DFT results

crystal, space group, system, functional, result
ZrTi3N4, "R-3m, No. 166", "double counting: fixed, bands: r2scan, kelvin: 600", "r2SCAN+DMFT at 600 K with a fixed double counting, paramagnetic", "E_g (DMFT, paramagnetic) 0.0 eV; m*/m_band (DMFT) 1.16; linear specific-heat coefficient γ (DMFT, per f.u.) 7.9 mJ/(mol K²); DMFT persistent local moment 0.10 μ_B; equal-time local moment from DMFT 1.434 μ_B"
Ti6GaSb, Pm-3, -, "PBEsol+DMFT at 600 K with a fixed double counting, paramagnetic", "E_g (DMFT, paramagnetic) 0.0 eV; m*/m_band (DMFT) 1.33; linear specific-heat coefficient γ (DMFT, per f.u.) 36.3 mJ/(mol K²); maximum DMFT instantaneous local moment √⟨m_z²⟩ 1.69 μ_B; largest PM-state long-lived site magnetic moment along one axis calculated with DMFT 0.31 μ_B"